Calculated properties

Si(OCH3)2(OH)2 + H2O → Si(OCH3)(OH)3 + CH3OH (gas-phase protonolysis); r²SCAN-D4//ωB97X-D3(BJ) (remark: the same calculation in ωB97M-V missed its lab check on activation energies); enthalpy barrier at 298 K with respect to the free reactants on the singlet potential energy surface 64.2 kJ/mol
WBr3I2 + HI → WBr2I3 + HBr (gas-phase protonolysis); PBE0-D3(BJ)//ωB97X-D3(BJ) (remark: the same calculation in ωB97M-V missed its lab check on activation energies; the saddle lies below the separated products; strong spin-orbit coupling is left out); enthalpy of the doublet transition state relative to the separated reactants at 298 K 2.0 kJ/mol
the gas-phase protolysis GeHF3 + HF → GeF4 + H2; PBE0-D3(BJ)//ωB97X-D3(BJ) (remark: the same calculation in ωB97M-V missed its lab check on activation energies); enthalpy barrier at 298 K with respect to the free reactants on the singlet potential energy surface 146.3 kJ/mol
gas-phase reaction HfCpCl3 + Si(OCH3)(OSiH3)3 → Hf(CH3O)Cl3 + Si(OSiH3)3(cyclo[CHCHCHCHCH]), second reactant: a molecular model of a methoxy group; surface modeled: silica; PW6B95-D3(BJ)//ωB97X-D3(BJ) (remark: not checked against measurements; another of the model's groups binds in the highest saddle, which may lie too low); enthalpy barrier at 298 K with respect to the free reactants on the singlet potential energy surface 107.3 kJ/mol
AlCl2F + HF → AlClF2 + HCl (gas-phase protonolysis); PW6B95-D3(BJ)//ωB97X-D3(BJ) (remark: the same calculation in ωB97M-V missed its lab check on activation energies; the saddle lies below the separated products); enthalpy barrier at 298 K with respect to the free reactants on the singlet potential energy surface -44.9 kJ/mol
gas-phase protolysis Ti(N(CH3)2)2Cl2 + HI → Ti(N(CH3)2)2ClI + HCl; ωB97M-V//ωB97X-D3(BJ) (remark: this method missed its lab check on activation energies); enthalpy barrier at 298 K with respect to the free reactants on the singlet potential energy surface 44.9 kJ/mol
the gas-phase oxidative addition Mo(EtCp)2 + SiH4 → MoH(EtCp)2(SiH3); PBE0-D3(BJ)//ωB97X-D3(BJ) (remark: the same calculation in ωB97M-V missed its lab check on activation energies; spin-contaminated); enthalpy barrier at 298 K with respect to the free reactants on the singlet potential energy surface 33.3 kJ/mol
vapor-phase conversion of Mo(CH2CHCHCH2)2 into Mo(CH2CHCHCH2)2(SiH3)2 via Si2H6 oxidative addition; r²SCAN-D4//ωB97X-D3(BJ) (remark: the same calculation in ωB97M-V missed its lab check on activation energies); 298 K activation enthalpy for the triplet channel measured from the separated-reactant asymptote 18.4 kJ/mol
reaction Al(CH3)3(g) + Si2Cl6(g) → Al(SiCl3)(CH3)2(g) + SiCl3CH3(g); PW6B95-D3(BJ)//ωB97X-D3(BJ) (remark: not checked against measurements); enthalpy barrier at 298 K with respect to the free reactants on the singlet potential energy surface 73.6 kJ/mol
addition reaction OsO4 + GeH4 → OsO2(GeH3O)(OH) in the gas phase; PBE0-D3(BJ)//ωB97X-D3(BJ) (remark: not checked against measurements); enthalpy barrier at 298 K with respect to the free reactants on the singlet potential energy surface 50.4 kJ/mol
gas-phase reaction Mo(MeCp)(CO)(NO) + Si(CH3)(OSiH3)3 → Mo(Si(OSiH3)3)(MeCp)(CH3)(CO)(NO), second reactant: a molecular model of a methyl; surface modeled: a low-k organosilicate; r²SCAN-D4//ωB97X-D3(BJ) (remark: not checked against measurements; part of the path wasn't followed, so the barrier may be higher); enthalpy barrier at 298 K with respect to the free reactants on the singlet potential energy surface -10.8 kJ/mol